{"formula": "α-V₂O₅", "sg": "Pmmn", "case": "(010) facet, slab thickness = 11.6 Å", "xc": "DFT-r2SCAN", "ionization energy [eV]": 6.9}
{"formula": "PdF2", "sg": "Pa-3", "case": "(001) surface, 5.3 Å film", "xc": "DFT-PBEsol", "remark": "doubtful: the cells may differ in a second way, such as a distortion that only some of them made, so their differences needn't come from the stated change", "ionization energy [eV]": 6.5}